Computed values

Within DFT (r2SCAN), a Zn atom (bonded to 4 O; 3.79 Å from the defect) at an O vacancy holding one H (charge -1; as H on metal; the missing O was bonded to 2 In and 1 Ga; nearest metals Ga at 1.9 Å, In at 2.0 Å, In at 2.2 Å, Zn at 3.3 Å and Zn at 3.4 Å) in a-InGaZnO4 (low density, 4.75 g/cc) (remark: not checked against measurements; a learned potential made the glass; the structure isn't a minimum in HSE06; metals trap two of the electrons, and in HSE06 such forms are almost never as stable as charge +1; without the cell's charged background, about 0.2 eV higher per unit of positive charge; with the core hole its sign may differ) is found to have an initial-state Zn 1s core-level shift (CLS) from the mean Zn binding energy in the defect-free film of -0.04 eV and a change in the atom's initial-state Zn 1s binding energy on introducing the defect of -0.48 eV.